Simulation summary

- cubic Sr₂GaTiO₆ [Fm3̄m]: DFT-HSE06 computed band gap 0.00 eV
- tetragonal Zr₃Te₂ [I4/mmm]: DFT-HSE06 computed band gap 0.00 eV